the gas-phase dissociative electron attachment e⁻ + SiMe3Et → SiMe2Et + CH3⁻ was studied in B2GP-PLYP-D3(BJ)//ωB97X-D3(BJ) (remark: not checked against measurements), where its thermochemical onset at 0 K equals 3.90 eV.

F⁺ fragment ion production via e⁻ + (CF3CO)2O → CF3C(O)OC(O)CF2 + F⁺ + 2e⁻ in the gas phase (parent molecule: trifluoroacetic anhydride) was studied in r2SCAN-D4//ωB97X-D3(BJ), where its thermochemical onset at 0 K equals 22.20 eV.

Within r2SCAN-D4//ωB97X-D3(BJ), I⁺ fragment ion production via e⁻ + MoI5 → MoI4 + I⁺ + 2e⁻ in the gas phase (remark: not checked against measurements; includes a large, rough spin-orbit shift) is found to have a thermochemical onset at 0 K of 11.09 eV.

ClO⁻ formation by electron attachment to gas-phase ClO2 with loss of a neutral oxygen atom was studied in B2GP-PLYP-D3(BJ)//ωB97X-D3(BJ) (remark: not checked against measurements), where its thermochemical onset at 0 K equals 0.24 eV.

Within PBE0-D3(BJ)//ωB97X-D3(BJ), the reaction SiFBr(g) + e⁻ → SiF⁺(g) + Br(g) + 2e⁻ (remark: not checked against measurements) is found to have a thermochemical onset at 0 K of 11.44 eV.

the electron-induced heterolytic cleavage WF4Cl → WF4⁺ + Cl⁻ in the gas phase was studied in ωB97M-V//ωB97X-D3(BJ) (remark: not checked against measurements), where its thermochemical onset at 0 K equals 8.65 eV.

Within B2GP-PLYP-D3(BJ)//ωB97X-D3(BJ), the gas-phase dissociative electron attachment e⁻ + Ti(SiMe3)Cl3 → TiCl3⁻ + SiMe3 (remark: not checked against measurements) is found to have a thermochemical onset at 0 K of 0.09 eV.

the electron-induced heterolytic cleavage CClI → CI⁺ + Cl⁻ in the gas phase was studied in PBE0-D3(BJ)//ωB97X-D3(BJ) (remark: not checked against measurements), where its thermochemical onset at 0 K equals 8.65 eV.

the gas-phase dissociative ionization e⁻ + Nb(NtBu)H → NbH⁺ + NtBu + 2 e⁻ was studied in CCSD(T)//ωB97X-D3(BJ) (remark: not checked against measurements; a large triples correction), where its thermochemical onset at 0 K equals 12.74 eV.

the gas-phase dissociative ionization e⁻ + SnCl4(NCMe) → SnCl3(NCMe) + Cl⁺ + 2 e⁻ (NCMe: acetonitrile) was studied in ωB97M-V//ωB97X-D3(BJ) (remark: not checked against measurements), where its thermochemical onset at 0 K equals 16.45 eV.

F⁺ fragment ion production via e⁻ + ReF6 → ReF5 + F⁺ + 2e⁻ in the gas phase was studied in CCSD(T)//ωB97X-D3(BJ) (remark: not checked against measurements; some of this molecule's thresholds have a large triples correction), where its thermochemical onset at 0 K equals 21.20 eV.

Within B2GP-PLYP-D3(BJ)//ωB97X-D3(BJ), the gas-phase ion-pair formation e⁻ + HfMe2 → HfMe⁺ + CH3⁻ + e⁻ (remark: not checked against measurements; the spin-orbit correction may lower a closed shell slightly too much) is found to have a thermochemical onset at 0 K of 9.44 eV.

the gas-phase ion-pair formation e⁻ + AlCpCl → AlCl⁺ + Cp⁻ + e⁻ was studied in B2GP-PLYP-D3(BJ)//ωB97X-D3(BJ) (remark: not checked against measurements), where its thermochemical onset at 0 K equals 8.89 eV.

Within r2SCAN-D4//ωB97X-D3(BJ), the gas-phase ion-pair formation e⁻ + VOCl3 → VOCl2⁺ + Cl⁻ + e⁻ (remark: not checked against measurements) is found to have a thermochemical onset at 0 K of 9.67 eV.

Within ωB97M-V//ωB97X-D3(BJ), the gas-phase dissociative ionization e⁻ + SiF3I → SiF3⁺ + I + 2 e⁻ (remark: not checked against measurements) is found to have a thermochemical onset at 0 K of 12.39 eV.

Within B2GP-PLYP-D3(BJ)//ωB97X-D3(BJ), the gas-phase dissociative electron attachment e⁻ + Ni(OH) → Ni + OH⁻ (remark: not checked against measurements; the double hybrid and the other functionals disagree; spin-contaminated; an electronic state is unsure) is found to have a thermochemical onset at 0 K of 0.81 eV.

the reaction CrOCl3(g) + e⁻ → CrCl3(g) + O⁻(g) was studied in ωB97M-V//ωB97X-D3(BJ) (remark: not checked against measurements; unsure, as CCSD(T) disagrees), where its thermochemical onset at 0 K equals 2.07 eV.

the electron-induced heterolytic cleavage NH3 → NH2⁺ + H⁻ in the gas phase was studied in ωB97M-V//ωB97X-D3(BJ) (remark: not checked against measurements), where its thermochemical onset at 0 K equals 14.89 eV.

Within r2SCAN-D4//ωB97X-D3(BJ), the gas-phase ion-pair formation e⁻ + SiMe(NMe2)2 → Si(NMe2)2⁺ + CH3⁻ + e⁻ (remark: not checked against measurements) is found to have a thermochemical onset at 0 K of 9.16 eV.

Within r2SCAN-D4//ωB97X-D3(BJ), the gas-phase dissociative electron attachment e⁻ + SnMe3(OMe) → SnMe3 + OCH3⁻ (remark: not checked against measurements) is found to have a thermochemical onset at 0 K of 1.87 eV.

Br⁺ fragment ion production via e⁻ + SnH2Br → SnH2 + Br⁺ + 2e⁻ in the gas phase was studied in B2GP-PLYP-D3(BJ)//ωB97X-D3(BJ) (remark: not checked against measurements), where its thermochemical onset at 0 K equals 13.98 eV.

InH⁻ formation by electron attachment to gas-phase InHCl with loss of a neutral chlorine atom was studied in ωB97M-V//ωB97X-D3(BJ) (remark: not checked against measurements), where its thermochemical onset at 0 K equals 2.45 eV.

the reaction CH2NH2(g) + e⁻ → NH2CH⁺(g) + H(g) + 2e⁻ (parent molecule: aminomethyl radical) was studied in CCSD(T)//ωB97X-D3(BJ) (remark: not checked against measurements), where its thermochemical onset at 0 K equals 11.28 eV.

Within B2GP-PLYP-D3(BJ)//ωB97X-D3(BJ), the gas-phase dissociative ionization e⁻ + ZnEt2(PMe3) → ZnEt2 + PMe3⁺ + 2 e⁻ (remark: not checked against measurements) is found to have a thermochemical onset at 0 K of 8.06 eV.